Relaxed structures from a DFT study of these cases:
- N on Si's site with added H near the interface of SiO2 on Si0.75Ge0.25(001) strained to Si
- N on Si's site near the interface of SiO2 on Si0.75Ge0.25(001) strained to Si

They can include metastable forms and reference structures, such as a clean host or a free molecule. Learned potentials proposed many of the starting structures, and made any amorphous part.

A periodic cell (Ge20H7NO69Si112), relaxed in r2SCAN:
209
Lattice="10.8886 0 0 0 10.8886 0 0.5327 0.1803 30.2467" pbc="T T T"
O 2.783 8.234 0.165
O 8.3 2.747 0.256
Si 1.627 7.136 0.607
Si 3.904 9.357 0.641
Si 1.249 1.321 0.725
Si 4.378 4.154 0.651
Si 7.222 1.604 0.776
Si 9.415 3.817 0.845
Si 7.409 7.432 0.777
Si 9.105 9.156 0.766
Si 2.782 5.454 1.866
Si 2.79 0.079 1.979
Si 8.294 5.576 1.966
Si 0.053 8.238 1.969
Si 5.535 8.247 1.972
Si 8.26 0.018 2.128
Si 5.659 2.815 2.066
Si 10.896 2.642 2.201
Si 4.179 1.45 3.322
Si 1.463 4.112 3.337
Si 4.146 6.825 3.299
Si 1.408 9.599 3.34
Si 6.97 4.218 3.398
Si 9.668 6.844 3.395
Si 6.821 9.592 3.426
Si 9.567 1.349 3.571
Si 2.843 2.8 4.717
Si 2.758 8.209 4.677
Si 8.265 8.224 4.732
Ge 5.466 0.071 4.781
Si 8.282 2.876 4.821
Ge 0.102 5.449 4.793
Ge 5.51 5.501 4.761
Ge 10.964 10.851 4.862
Ge 1.469 1.442 6.148
Ge 6.879 1.498 6.136
Si 4.062 9.558 6.091
Si 4.154 4.133 6.154
Ge 1.43 6.879 6.22
Ge 6.916 6.891 6.184
Si 9.564 9.51 6.23
Si 9.622 4.176 6.281
Si 8.235 0.094 7.486
Si 5.511 2.811 7.543
Si 5.435 8.257 7.45
Si 2.796 10.92 7.523
Si 10.978 2.755 7.58
Si 2.842 5.484 7.558
Si 8.286 5.585 7.683
Si 10.871 8.184 7.683
Si 6.724 9.714 8.722
Si 4.128 1.445 8.845
Si 9.615 1.355 8.92
Si 1.505 4.082 8.896
Si 6.953 4.086 8.898
Si 4.213 6.865 8.902
Si 1.477 9.527 8.891
Si 9.556 6.913 9.274
H 7.542 8.812 9.554
Ge 5.451 0.099 10.236
Si 8.308 2.74 10.299
Si 2.862 2.76 10.275
Ge 11.031 5.381 10.312
Ge 5.668 5.52 10.267
Si 2.853 8.199 10.28
Ge 10.901 10.744 10.296
N 8.793 7.733 10.674
Si 9.541 9.108 11.546
Ge 7.272 6.864 11.622
Ge 1.524 1.29 11.658
Ge 6.916 1.365 11.679
Si 9.71 4.002 11.725
Si 4.296 4.08 11.672
Ge 1.575 6.749 11.699
Si 4.21 9.552 11.657
Si 5.703 8.236 12.896
Si 8.243 10.653 12.854
Si 11.004 8.051 13.038
Si 11.082 2.642 13.054
Si 5.582 2.75 13.139
Si 2.984 5.392 13.071
Si 8.418 5.378 13.119
Si 2.898 10.866 13.121
Si 9.646 1.135 14.149
Si 4.404 6.845 14.296
Si 1.49 9.386 14.318
Si 1.605 4.013 14.4
Si 6.925 9.5 14.424
Si 4.217 1.398 14.54
Si 7.023 4.082 14.488
Si 9.711 6.755 14.522
Si 8.43 2.542 15.601
Si 2.91 8.095 15.645
Si 10.943 10.685 15.575
Ge 11.143 5.359 15.823
Ge 5.836 5.698 15.836
Si 8.312 8.18 15.799
Si 3.066 2.939 15.945
Ge 5.615 10.895 15.884
O 1.081 0.872 16.267
Si 10.094 3.549 16.919
Si 7.348 1.133 17.12
Si 4.257 4.572 17.074
Si 1.877 6.539 17.099
Si 4 9.573 17.06
Si 9.455 9.719 17.088
Si 0.835 1.972 17.43
O 2.347 2.582 17.436
Ge 6.982 7.155 17.509
O 8.408 10.873 17.636
O 3.081 5.574 17.653
H 3.034 10.482 17.738
H 9.561 3.904 18.246
O 5.078 3.967 18.344
O 6.879 2.016 18.41
O 1.157 7.221 18.394
O 10.022 8.94 18.418
Si 5.369 8.551 18.602
O 0.344 1.179 18.754
Si 6.381 3.392 19.1
O 7.599 4.468 19.177
O 9.655 6.389 19.191
Si 10.688 7.653 19.155
Si 8.068 6.02 19.392
O 5.954 9.85 19.446
O 4.761 7.532 19.747
Si 10.956 1.229 20.344
O 5.902 3.071 20.593
O 11.101 8.127 20.647
O 9.367 1.182 20.718
O 0.714 2.603 20.867
Si 5.661 10.407 20.946
O 4.662 0.784 21.015
O 7.799 6.345 20.976
O 0.734 10.772 20.97
O 3.299 2.996 21.198
Si 4.744 2.345 21.448
Si 4.577 7.668 21.357
O 1.612 4.971 21.626
Si 10.961 9.43 21.599
O 7.063 10.899 21.555
O 3.054 7.276 21.726
Si 8.621 0.247 21.828
Si 1.822 3.352 21.766
O 4.961 9.193 21.771
O 9.374 9.701 21.826
O 5.539 6.661 22.165
Si 7.04 6.123 22.4
Si 2.341 6.081 22.553
O 7.012 4.564 22.858
O 5.219 2.548 22.985
O 0.786 9.16 23.013
O 8.762 0.94 23.274
O 1.577 2.808 23.265
O 3.485 5.26 23.352
O 7.695 6.988 23.605
O 1.342 6.695 23.659
Si 6.219 3.516 23.82
H 2.018 3.221 24.014
Si 0.659 8.061 24.187
O 10.013 7.743 24.493
Si 8.104 1.213 24.717
O 7.227 2.571 24.653
O 5.357 4.376 24.891
Si 3.935 5.134 24.889
Si 8.569 7.238 24.946
O 7.187 10.821 25.149
O 1.348 8.617 25.521
O 2.761 4.226 25.554
O 4.056 6.593 25.561
O 9.328 1.454 25.744
O 8.693 5.834 25.761
O 7.949 8.392 25.911
O 5.428 8.86 25.955
H 2.789 10.618 26.095
Si 6.875 9.584 26.159
O 0.747 2.731 26.382
Si 4.535 7.689 26.656
Si 2.118 9.449 26.673
Si 10.149 2.265 26.868
Si 2.023 3.603 26.851
O 9.338 3.631 27.217
Si 8.947 5.21 27.234
O 3.235 8.422 27.29
O 3.091 2.65 27.597
O 5.26 4.193 27.666
O 6.907 10.222 27.657
O 1.609 4.824 27.816
O 5.396 6.872 27.77
O 1.06 9.962 27.791
O 10.159 6.056 27.932
O 5.352 1.487 27.988
O 10.346 1.224 28.1
O 7.584 5.379 28.082
Si 4.544 2.858 28.269
Si 6.001 5.481 28.345
Si 6.135 0.269 28.732
Si 0.559 5.566 28.793
Si 11.005 10.801 28.806
O 9.882 9.806 29.433
O 1.356 6.773 29.517
O 5.081 10.231 29.546
H 7.654 7.384 29.588
O 7.2 0.97 29.719
O 4.395 3.16 29.856
O 10.899 4.49 29.86
O 5.733 5.411 29.949
H 2.303 2.473 30.007
O 0.957 0.383 30.099

A periodic cell (Ge20H7NO69Si112, charge +1, net moment 1 μB), relaxed in r2SCAN:
209
Lattice="10.8886 0 0 0 10.8886 0 0.5327 0.1803 30.2467" pbc="T T T"
O 2.776 8.232 0.169
O 8.299 2.741 0.261
Si 4.372 4.149 0.635
Si 1.619 7.133 0.594
Si 3.9 9.355 0.629
Si 1.24 1.312 0.709
Si 9.094 9.151 0.748
Si 7.218 1.599 0.763
Si 9.416 3.814 0.835
Si 7.4 7.424 0.763
Si 2.779 5.452 1.866
Si 2.784 0.077 1.974
Si 8.288 5.572 1.962
Si 0.042 8.237 1.965
Si 5.531 8.242 1.968
Si 5.651 2.811 2.061
Si 8.258 10.899 2.126
Si 10.901 2.64 2.195
Si 4.175 1.445 3.314
Si 1.46 4.112 3.332
Si 4.141 6.824 3.289
Si 1.402 9.595 3.327
Si 6.963 4.213 3.387
Si 9.662 6.841 3.388
Si 6.817 9.587 3.418
Si 9.564 1.349 3.557
Si 2.84 2.796 4.717
Si 2.753 8.207 4.68
Si 8.261 8.221 4.735
Ge 5.462 0.069 4.779
Si 8.276 2.874 4.822
Ge 0.098 5.448 4.793
Ge 5.509 5.503 4.764
Ge 10.96 10.847 4.863
Ge 1.467 1.436 6.142
Ge 6.879 1.488 6.132
Si 4.155 4.129 6.146
Si 4.063 9.555 6.086
Ge 1.428 6.875 6.218
Ge 6.915 6.887 6.184
Si 9.562 9.505 6.226
Si 9.619 4.174 6.277
Si 8.234 0.09 7.495
Si 5.511 2.809 7.547
Si 5.432 8.255 7.457
Si 2.798 10.917 7.529
Si 10.978 2.751 7.584
Si 2.843 5.479 7.563
Si 8.285 5.581 7.691
Si 10.874 8.183 7.689
Si 6.719 9.713 8.728
Si 4.126 1.446 8.846
Si 9.616 1.352 8.919
Si 1.506 4.078 8.896
Si 6.952 4.082 8.898
Si 4.212 6.861 8.901
Si 1.48 9.525 8.89
Si 9.555 6.913 9.276
H 7.53 8.811 9.565
Ge 5.447 0.103 10.243
Si 8.307 2.737 10.31
Si 2.86 2.759 10.285
Ge 11.035 5.379 10.318
Ge 5.67 5.52 10.279
Si 2.853 8.196 10.292
Ge 10.902 10.742 10.308
N 8.795 7.728 10.678
Ge 7.274 6.862 11.63
Si 9.544 9.103 11.55
Ge 1.526 1.286 11.663
Ge 6.915 1.363 11.685
Si 9.712 4.001 11.727
Si 4.298 4.077 11.676
Ge 1.577 6.744 11.704
Si 4.211 9.551 11.661
Si 5.703 8.234 12.909
Si 8.245 10.649 12.864
Si 11.007 8.047 13.05
Si 11.083 2.641 13.066
Si 2.986 5.389 13.084
Si 8.421 5.375 13.131
Si 2.899 10.865 13.133
Si 5.584 2.75 13.152
Si 9.645 1.135 14.156
Si 4.404 6.843 14.306
Si 1.492 9.385 14.326
Si 1.607 4.01 14.409
Si 6.928 9.498 14.434
Si 4.218 1.396 14.548
Si 7.024 4.082 14.499
Si 9.713 6.752 14.532
Si 8.433 2.542 15.615
Si 10.945 10.686 15.586
Si 2.911 8.095 15.657
Ge 11.147 5.357 15.836
Ge 5.839 5.702 15.849
Si 8.315 8.178 15.812
Ge 5.618 10.894 15.893
Si 3.069 2.937 15.959
O 1.083 0.882 16.26
Si 10.097 3.548 16.933
Si 7.349 1.132 17.134
Si 4.261 4.572 17.087
Si 1.879 6.539 17.114
Si 4.002 9.575 17.068
Si 9.46 9.718 17.102
Si 0.837 1.967 17.441
O 2.349 2.578 17.445
Ge 6.987 7.155 17.521
O 8.409 10.871 17.64
O 3.083 5.573 17.659
H 3.032 10.487 17.736
H 9.563 3.905 18.258
O 5.085 3.965 18.349
O 6.88 2.015 18.417
O 1.159 7.223 18.404
O 10.026 8.938 18.426
Si 5.37 8.553 18.613
O 0.342 1.161 18.752
Si 6.385 3.392 19.113
O 7.604 4.467 19.175
O 9.659 6.387 19.194
Si 10.691 7.653 19.17
Si 8.074 6.016 19.403
O 5.953 9.854 19.446
O 4.76 7.532 19.747
Si 10.959 1.225 20.347
O 5.906 3.074 20.603
O 9.37 1.18 20.718
O 11.1 8.127 20.659
O 0.72 2.603 20.849
O 4.665 0.787 21.017
O 7.799 6.343 20.981
Si 5.662 10.409 20.951
O 0.738 10.771 20.976
O 3.303 3 21.195
Si 4.574 7.669 21.36
Si 4.745 2.347 21.455
O 1.61 4.973 21.619
Si 10.964 9.432 21.612
O 7.066 10.898 21.555
O 3.05 7.277 21.723
Si 8.623 0.249 21.831
Si 1.822 3.353 21.757
O 4.961 9.193 21.77
O 9.378 9.704 21.836
O 5.537 6.659 22.163
Si 7.036 6.122 22.406
Si 2.338 6.08 22.549
O 7.01 4.564 22.864
O 5.217 2.548 22.992
O 0.789 9.161 23.025
O 8.758 0.95 23.274
O 1.57 2.805 23.254
O 3.484 5.259 23.346
O 7.689 6.991 23.607
O 1.341 6.691 23.659
Si 6.217 3.517 23.826
H 2.011 3.217 24.003
Si 0.658 8.054 24.191
O 10.012 7.735 24.495
Si 8.098 1.214 24.717
O 7.222 2.573 24.664
O 5.354 4.379 24.896
Si 3.931 5.134 24.884
Si 8.566 7.236 24.945
O 7.183 10.819 25.145
O 2.757 4.223 25.549
O 1.342 8.603 25.533
O 4.046 6.59 25.563
O 9.32 1.446 25.751
O 8.684 5.829 25.76
O 7.949 8.389 25.914
O 5.426 8.855 25.949
Si 6.872 9.58 26.15
H 2.778 10.616 26.088
O 0.74 2.728 26.378
Si 4.531 7.688 26.651
Si 2.117 9.445 26.671
Si 2.018 3.599 26.839
Si 10.143 2.262 26.865
O 9.335 3.628 27.224
Si 8.939 5.206 27.23
O 3.238 8.426 27.295
O 3.082 2.646 27.593
O 5.254 4.19 27.667
O 6.903 10.216 27.653
O 1.606 4.818 27.812
O 5.392 6.872 27.769
O 1.065 9.96 27.8
O 10.15 6.054 27.932
O 5.347 1.486 27.989
O 10.347 1.226 28.106
O 7.581 5.374 28.088
Si 4.535 2.856 28.26
Si 5.997 5.48 28.336
Si 6.131 0.265 28.719
Si 0.555 5.563 28.78
Si 10.999 10.797 28.799
O 9.87 9.799 29.422
O 1.351 6.77 29.511
O 5.079 10.23 29.544
H 7.642 7.374 29.577
O 7.197 0.961 29.716
O 4.38 3.155 29.853
O 10.901 4.494 29.861
O 5.727 5.409 29.947
H 2.29 2.453 29.98
O 0.931 0.366 30.116

A periodic cell (Ge20H7NO69Si112, charge +2), relaxed in r2SCAN:
209
Lattice="10.8886 0 0 0 10.8886 0 0.5327 0.1803 30.2467" pbc="T T T"
O 2.774 8.235 0.17
O 8.301 2.742 0.262
Si 4.371 4.151 0.619
Si 1.616 7.135 0.579
Si 3.9 9.358 0.616
Si 1.235 1.308 0.692
Si 7.218 1.6 0.749
Si 7.394 7.42 0.748
Si 9.089 9.15 0.729
Si 9.42 3.816 0.824
Si 2.78 5.454 1.862
Si 2.782 0.079 1.967
Si 8.284 5.574 1.958
Si 0.036 8.24 1.96
Si 5.531 8.242 1.96
Si 5.648 2.811 2.056
Si 8.259 10.898 2.12
Si 10.908 2.643 2.189
Si 4.173 1.446 3.304
Si 1.46 4.116 3.325
Si 4.139 6.828 3.278
Si 1.401 9.596 3.314
Si 6.961 4.213 3.375
Si 9.659 6.843 3.379
Si 6.817 9.587 3.408
Si 9.564 1.354 3.542
Si 2.838 2.797 4.715
Si 2.752 8.209 4.681
Si 8.259 8.222 4.735
Ge 5.462 0.072 4.775
Si 8.273 2.876 4.822
Ge 0.096 5.452 4.79
Ge 5.51 5.509 4.762
Ge 10.958 10.847 4.86
Ge 1.467 1.433 6.134
Ge 6.882 1.483 6.127
Si 4.158 4.129 6.137
Si 4.067 9.555 6.079
Ge 1.428 6.875 6.213
Ge 6.917 6.887 6.18
Si 9.563 9.505 6.219
Si 9.619 4.175 6.271
Si 8.234 0.089 7.499
Si 5.512 2.81 7.548
Si 5.431 8.256 7.461
Si 2.801 10.917 7.53
Si 10.979 2.75 7.585
Si 2.845 5.478 7.563
Si 8.285 5.579 7.694
Si 10.878 8.185 7.691
Si 6.717 9.714 8.73
Si 4.124 1.45 8.843
Si 9.618 1.352 8.916
Si 1.509 4.076 8.891
Si 6.953 4.08 8.895
Si 4.212 6.859 8.898
Si 1.484 9.526 8.888
Si 9.555 6.916 9.273
H 7.518 8.816 9.578
Ge 5.444 0.109 10.246
Si 8.306 2.736 10.318
Si 2.859 2.761 10.293
Ge 11.04 5.379 10.32
Ge 5.674 5.521 10.287
Si 2.854 8.195 10.301
Ge 10.904 10.742 10.315
N 8.8 7.722 10.68
Ge 7.279 6.86 11.634
Si 9.549 9.099 11.551
Ge 1.527 1.285 11.664
Ge 6.914 1.362 11.687
Si 9.715 4.002 11.725
Si 4.301 4.077 11.676
Ge 1.579 6.74 11.704
Si 4.213 9.552 11.661
Si 5.704 8.234 12.921
Si 8.247 10.646 12.871
Si 11.085 2.641 13.077
Si 2.989 5.386 13.095
Si 8.424 5.372 13.141
Si 11.01 8.045 13.06
Si 2.901 10.865 13.142
Si 5.585 2.751 13.163
Si 9.644 1.136 14.159
Si 4.405 6.842 14.313
Si 1.496 9.385 14.33
Si 1.611 4.006 14.415
Si 6.933 9.497 14.441
Si 7.026 4.083 14.507
Si 9.717 6.749 14.54
Si 4.22 1.395 14.552
Si 8.437 2.542 15.627
Si 10.946 10.687 15.594
Si 2.913 8.094 15.668
Ge 11.152 5.353 15.849
Si 8.318 8.177 15.824
Ge 5.843 5.705 15.862
Ge 5.621 10.894 15.903
Si 3.073 2.936 15.974
O 1.081 0.893 16.251
Si 10.099 3.548 16.947
Si 7.351 1.132 17.147
Si 4.265 4.572 17.102
Si 1.881 6.54 17.129
Si 4.004 9.576 17.073
Si 9.465 9.718 17.117
Si 0.838 1.961 17.451
O 2.351 2.574 17.452
Ge 6.991 7.154 17.533
O 8.41 10.869 17.643
O 3.086 5.573 17.666
H 3.032 10.49 17.736
H 9.562 3.907 18.269
O 6.882 2.016 18.424
O 5.091 3.965 18.357
O 1.161 7.224 18.413
O 10.031 8.936 18.433
Si 5.371 8.556 18.624
O 0.339 1.143 18.748
Si 6.389 3.391 19.127
O 7.609 4.466 19.178
O 9.661 6.387 19.196
Si 10.694 7.652 19.186
Si 8.08 6.012 19.417
O 5.95 9.86 19.446
O 4.757 7.531 19.746
Si 10.961 1.22 20.349
O 5.909 3.073 20.613
O 9.373 1.178 20.717
O 11.101 8.127 20.671
O 0.727 2.604 20.827
O 4.666 0.788 21.023
O 7.801 6.344 20.988
Si 5.663 10.411 20.958
O 0.744 10.769 20.98
O 3.305 3.002 21.196
Si 4.571 7.666 21.363
Si 4.743 2.346 21.465
O 1.609 4.973 21.611
Si 10.969 9.434 21.624
O 7.07 10.894 21.553
Si 1.82 3.354 21.749
O 3.046 7.277 21.72
Si 8.626 0.251 21.835
O 4.963 9.19 21.77
O 9.384 9.708 21.848
O 5.533 6.652 22.157
Si 7.032 6.12 22.411
Si 2.335 6.078 22.546
O 7.011 4.562 22.866
O 5.215 2.548 23.001
O 0.796 9.162 23.036
O 1.556 2.802 23.242
O 8.756 0.961 23.273
O 3.483 5.257 23.34
O 7.677 6.994 23.611
O 1.341 6.686 23.658
Si 6.217 3.519 23.831
H 2 3.206 23.994
Si 0.657 8.047 24.194
O 10.008 7.729 24.485
Si 8.095 1.217 24.716
O 7.221 2.577 24.674
O 5.354 4.386 24.897
Si 3.929 5.136 24.877
Si 8.563 7.236 24.942
O 7.182 10.819 25.14
O 2.757 4.223 25.544
O 1.33 8.587 25.545
O 4.039 6.592 25.56
O 9.316 1.442 25.755
O 8.679 5.828 25.757
O 7.952 8.389 25.915
O 5.427 8.855 25.942
Si 6.874 9.579 26.14
H 2.767 10.613 26.071
O 0.738 2.728 26.371
Si 4.53 7.691 26.642
Si 2.115 9.443 26.665
Si 2.015 3.599 26.829
Si 10.142 2.264 26.86
O 9.337 3.63 27.228
Si 8.936 5.205 27.224
O 3.242 8.433 27.295
O 3.077 2.646 27.591
O 6.903 10.214 27.647
O 5.25 4.192 27.665
O 1.605 4.817 27.808
O 5.391 6.876 27.765
O 1.074 9.962 27.806
O 10.144 6.058 27.932
O 5.347 1.49 27.985
O 10.351 1.233 28.109
O 7.58 5.373 28.09
Si 4.53 2.857 28.25
Si 5.995 5.484 28.325
Si 6.132 0.267 28.704
Si 0.553 5.566 28.766
Si 10.997 10.797 28.79
O 9.864 9.798 29.41
O 1.35 6.774 29.502
O 5.08 10.236 29.539
H 7.634 7.368 29.564
O 7.196 0.96 29.71
O 4.374 3.154 29.848
O 10.905 4.503 29.862
O 5.725 5.414 29.941
H 2.282 2.442 29.954
O 0.913 0.357 30.127

A periodic cell (Ge20H7NO69Si112, charge +3, net moment 1 μB), relaxed in r2SCAN:
209
Lattice="10.8886 0 0 0 10.8886 0 0.5327 0.1803 30.2467" pbc="T T T"
O 2.775 8.238 0.175
O 8.307 2.742 0.269
Si 4.373 4.15 0.611
Si 1.616 7.138 0.571
Si 3.903 9.361 0.61
Si 1.234 1.306 0.683
Si 7.222 1.6 0.742
Si 7.391 7.418 0.74
Si 9.084 9.149 0.719
Si 9.426 3.819 0.821
Si 2.782 5.456 1.866
Si 2.783 0.081 1.967
Si 8.283 5.576 1.958
Si 5.534 8.241 1.962
Si 10.922 8.243 1.961
Si 5.648 2.81 2.058
Si 8.263 10.895 2.124
Si 10.918 2.646 2.189
Si 4.174 1.446 3.303
Si 1.463 4.12 3.327
Si 4.14 6.83 3.275
Si 1.402 9.597 3.308
Si 6.962 4.213 3.371
Si 9.659 6.844 3.379
Si 6.819 9.586 3.409
Si 9.567 1.358 3.535
Si 2.84 2.798 4.719
Si 2.752 8.211 4.685
Si 8.26 8.222 4.739
Ge 5.463 0.073 4.776
Si 8.274 2.879 4.824
Ge 0.097 5.454 4.792
Ge 5.511 5.51 4.765
Ge 10.96 10.847 4.862
Ge 1.468 1.435 6.135
Ge 6.883 1.484 6.126
Si 4.16 4.13 6.14
Si 4.068 9.557 6.08
Ge 1.428 6.876 6.214
Ge 6.918 6.886 6.182
Si 9.565 9.504 6.221
Si 9.621 4.177 6.272
Si 8.235 0.089 7.499
Si 5.515 2.81 7.55
Si 5.431 8.258 7.46
Si 2.802 10.918 7.532
Si 10.981 2.749 7.585
Si 2.845 5.479 7.566
Si 8.288 5.579 7.696
Si 10.88 8.184 7.694
Si 6.721 9.71 8.73
Si 4.127 1.449 8.846
Si 9.619 1.352 8.915
Si 1.51 4.075 8.893
Si 6.957 4.08 8.898
Si 4.213 6.862 8.899
Si 1.485 9.527 8.889
Si 9.555 6.916 9.276
H 7.522 8.812 9.577
Ge 5.448 0.105 10.242
Si 8.31 2.733 10.313
Si 2.863 2.762 10.292
Ge 11.041 5.376 10.318
Ge 5.674 5.523 10.279
Si 2.854 8.197 10.296
Ge 10.904 10.743 10.309
N 8.799 7.725 10.681
Si 9.547 9.102 11.548
Ge 7.28 6.861 11.627
Ge 1.528 1.283 11.662
Ge 6.916 1.361 11.681
Si 9.715 3.999 11.724
Si 4.304 4.081 11.673
Ge 1.578 6.743 11.7
Si 4.214 9.552 11.657
Si 5.708 8.234 12.904
Si 8.248 10.647 12.861
Si 11.007 8.045 13.048
Si 11.092 2.64 13.069
Si 5.588 2.751 13.146
Si 2.991 5.392 13.081
Si 8.424 5.369 13.126
Si 2.902 10.865 13.132
Si 9.63 1.145 14.151
Si 4.401 6.855 14.306
Si 1.5 9.376 14.32
Si 1.607 4.027 14.407
Si 6.921 9.502 14.434
Si 4.232 1.395 14.54
Si 7.034 4.073 14.497
Si 9.72 6.737 14.529
Si 8.441 2.546 15.629
Si 10.929 10.674 15.558
Si 2.913 8.1 15.667
Ge 11.148 5.353 15.85
Ge 5.864 5.716 15.825
Si 8.274 8.129 15.785
Si 3.07 2.932 15.942
Ge 5.614 10.891 15.899
O 1.054 0.845 16.278
Si 10.109 3.541 16.949
Si 7.342 1.134 17.14
Si 4.268 4.582 17.113
Si 1.876 6.548 17.125
Si 3.993 9.588 17.076
Si 9.425 9.686 17.116
O 2.363 2.558 17.419
Si 0.844 1.949 17.455
Ge 6.98 7.154 17.577
O 8.398 10.857 17.622
O 3.087 5.577 17.654
H 3.023 10.508 17.729
H 9.568 3.902 18.268
O 5.105 3.968 18.345
O 6.883 2.013 18.422
O 1.163 7.226 18.412
O 10.024 8.921 18.415
Si 5.348 8.577 18.64
O 0.349 1.152 18.762
Si 6.393 3.384 19.136
O 7.611 4.461 19.179
O 9.664 6.385 19.193
Si 10.698 7.65 19.192
Si 8.094 5.997 19.445
O 5.941 9.875 19.451
O 4.742 7.538 19.747
Si 10.964 1.227 20.365
O 5.899 3.07 20.613
O 9.372 1.178 20.716
O 11.099 8.14 20.667
O 0.722 2.615 20.837
O 4.661 0.788 21.037
O 7.819 6.333 21.007
Si 5.661 10.416 20.974
O 0.747 10.776 20.991
O 3.3 3.005 21.198
Si 4.568 7.665 21.371
Si 4.735 2.347 21.477
O 1.608 4.979 21.619
Si 10.972 9.441 21.636
O 7.073 10.898 21.554
O 3.044 7.28 21.727
Si 8.627 0.256 21.843
Si 1.818 3.36 21.762
O 4.97 9.185 21.775
O 9.386 9.712 21.854
O 5.536 6.641 22.14
Si 7.031 6.114 22.426
Si 2.337 6.08 22.558
O 7.012 4.555 22.872
O 5.214 2.55 23.008
O 0.802 9.158 23.041
O 8.758 0.971 23.276
O 1.558 2.803 23.251
O 3.49 5.258 23.343
O 7.662 6.996 23.623
O 1.346 6.686 23.673
Si 6.217 3.516 23.843
H 1.999 3.204 24.006
Si 0.654 8.045 24.203
O 10.002 7.725 24.472
Si 8.097 1.216 24.723
O 7.219 2.573 24.685
O 5.356 4.388 24.906
Si 3.931 5.137 24.882
Si 8.562 7.234 24.947
O 7.188 10.814 25.138
O 2.758 4.222 25.543
O 4.039 6.593 25.564
O 1.314 8.586 25.56
O 9.317 1.44 25.762
O 8.681 5.825 25.757
O 7.958 8.386 25.925
O 5.432 8.855 25.941
Si 6.878 9.576 26.14
H 2.76 10.615 26.064
O 0.738 2.728 26.373
Si 4.531 7.694 26.642
Si 2.114 9.445 26.666
Si 2.016 3.598 26.828
Si 10.143 2.265 26.863
O 9.337 3.629 27.236
Si 8.936 5.204 27.224
O 3.244 8.438 27.295
O 3.077 2.645 27.592
O 6.907 10.215 27.647
O 5.248 4.195 27.668
O 1.609 4.818 27.808
O 5.39 6.88 27.769
O 1.083 9.967 27.817
O 10.143 6.059 27.933
O 5.351 1.494 27.987
O 10.354 1.237 28.116
O 7.581 5.375 28.092
Si 4.53 2.858 28.247
Si 5.996 5.487 28.323
Si 6.135 0.268 28.699
Si 0.555 5.568 28.759
Si 10.997 10.799 28.79
O 9.86 9.796 29.405
O 1.352 6.778 29.498
O 5.084 10.239 29.54
H 7.629 7.366 29.557
O 7.2 0.959 29.71
O 4.372 3.153 29.849
H 2.279 2.432 29.937
O 10.912 4.51 29.865
O 5.728 5.415 29.943
O 0.898 0.352 30.143
